Simulation summary

| Formula | System | Theory | Remark | Mean length of the bonds involved in the stretch [angstrom] |
|---|---|---|---|---|
| α-cristobalite SiO2(101) surface with 4.9 single silanol groups per nm² | band of the O-H stretch of weakly hydrogen-bonded OH bonded to Si (the lower in wavenumber of 2 such; one mode per cell) at the reacting site after the step O-Ru(C5H5)* + H2O + H2O → O-Ru(OH)* + CpH + H2O (earlier: RuCp2 binds at O-H and loses Cp as CpH), in-plane cell area of 1.6 nm² | rev-vdW-DF2 | the product may have lower forms | 0.980 |